reduced-density amorphous InGaZnO4 (ρ = 5.24 g cm⁻³), In atom (with a share of the trapped electrons; neighbours O at 2.16, 2.17, 2.32 and 2.39 Å; nearest metal Ga at 2.64 Å; 2.59 Å from the defect) at an O vacancy holding one H (charge -1; as H on metal; the missing O was bonded to 2 Ga and 1 Zn; nearest metals Ga at 2.0 Å, Ga at 2.2 Å, In at 2.6 Å, Zn at 2.6 Å and Ga at 3.3 Å)
functional: LAK on r2SCAN geometries
remark: such values missed their lab check, which had only other elements; a learned potential made the glass; it may ionize in a larger cell; metals trap two of the electrons, and in HSE06 such forms are almost never as stable as charge +1
¹¹⁵In NQCC (C_Q): -254 MHz
electric-field-gradient (EFG) asymmetry η: 0.59